{"compound": "amorphous InGaZnO4 of low density (5.53 g/cm³)", "system": "O atom (neighbours Ga at 1.90 Å (which has 4 O), Zn at 2.09 Å (4 O), In at 2.14 Å (4 O), In at 2.58 Å (6 O); 4.12 Å from the defect) at an O vacancy holding one H (charge 0; as H on metal; the missing O was bonded to 1 In, 1 Ga and 1 Zn; nearest metals Zn at 1.8 Å, In at 2.4 Å, Ga at 2.8 Å, In at 3.2 Å and Zn at 3.4 Å)", "method": "LAK on r²SCAN geometries", "remark": "a learned potential made the glass; it may ionize in a larger cell; this form is never the stable one in HSE06", "net s spin on the atom (in its PAW sphere) [electrons]": 0.008, "net p spin on the atom (in its PAW sphere) [electrons]": 0.050}